r²SCAN gives the (100) surface plane of Mn5Ge (manganese germanide) (space group Cmmm, No. 65) (3.7 Å film) (remark: doubtful) an electron work function of 4.27 eV.

HSE06 predicts that an intermetallic NbNi3(10-10) slab (space group P6_3/mmc, No. 194) (8.8 Å film) has an electron work function of 4.48 eV.

r²SCAN gives an intermetallic La4YAu5(110) slab (space group P4/mmm, No. 123) (7.8 Å film) an electron work function of 2.95 eV.

r²SCAN predicts that a film with its surfaces parallel to the (110) planes of intermetallic CaLaCuGa (about 10 Å thick, with Sr for the outermost Ca) has an electron work function of 2.72 eV.

LDA gives an intermetallic LaFeAl4(001) slab (space group Pmma, No. 51) (20.7 Å film) an electron work function of 3.25 eV.

HSEsol predicts that an intermetallic Mg3PdZn(110) slab (space group C2/m, No. 12) (8.7 Å film) has an electron work function of 3.49 eV.

HSE06 predicts that an intermetallic RuCoNi2(10-10) slab (space group R-3m, No. 166) (5.1 Å film) (remark: doubtful) has an electron work function of 4.38 eV.

LDA gives an intermetallic LaPdGaAl(11-20) slab (space group R3m, No. 160) (4.2 Å film) an electron work function of 3.98 eV.

HSE06 predicts that a film with its surfaces parallel to the (110) planes of intermetallic ErZn (about 7 Å thick, with Y for the outermost Er) has an electron work function of 3.78 eV.

WC gives an antimony substitutional on tin in a sheet of ordered Sn0.5Ge0.5Se2 (1 in 4) (remark: doubtful) an electron work function of 5.55 eV.

HISS predicts that the (100) surface of NbMo4 (space group I4/m) (7.1 Å film) has an electron work function of 4.31 eV.

GGA-PBEsol gives a film with its surfaces parallel to the (0001) planes of intermetallic MgGa2 (about 10 Å thick) an electron work function of 4.41 eV.

LDA gives an intermetallic Nb5Au(100) slab (space group Cmmm, No. 65) (6.9 Å film) an electron work function of 4.74 eV.

BEEF-vdW predicts that an intermetallic Fe2Pt2Ni3(001) slab (space group I4/mmm, No. 139) (12.4 Å film) has an electron work function of 4.67 eV.

MS-B86bl predicts that Zn substituting for Ag in a sheet of Ag2TcBr6 (1 in 8) has an electron work function of 5.66 eV.

r²SCAN predicts that the (010) surface plane of NbV2C (niobium vanadium carbide) (space group Cmcm, No. 63) (4.4 Å film) has an electron work function of 3.86 eV.

r²SCAN gives an intermetallic Pd2AuZn6(10-10) slab (space group P-62m, No. 189) (12.7 Å film) an electron work function of 4.62 eV.

r²SCAN predicts that an intermetallic CoCu8(001) slab (space group I4/mmm, No. 139) (3.6 Å film) (remark: doubtful: the k-mesh, or the interpolation on it, may be too coarse) has an electron work function of 4.61 eV.

r²SCAN gives a film with its surfaces parallel to the (010) planes of Sc6SiSe5 (about 12 Å thick ({110} on the underlying cubic axes), with Al for the outermost Sc) an electron work function of 4.57 eV.

GGA-PBEsol predicts that an intermetallic CoGa2(010) slab (space group Fddd, No. 70) (6.5 Å film) has an electron work function of 4.62 eV.

HSE06 gives the (100) surface plane of ZrGaSe (zirconium gallium selenide) (space group P4/nmm, No. 129) (7.3 Å film) an electron work function of 4.34 eV.

r²SCAN predicts that the (11-20) surface of Ba2PtNi (space group R3m) (8.6 Å film) (remark: doubtful) has an electron work function of 2.43 eV.

PBEsol+SOC gives a γ′-trinickel aluminide(311) slab (space group Pm-3m, No. 221) (4.2 Å film) an electron work function of 4.74 eV.

HSE06 predicts that an intermetallic HfNbAu(100) slab (space group P4/nmm, No. 129) (5.1 Å film) has an electron work function of 3.72 eV.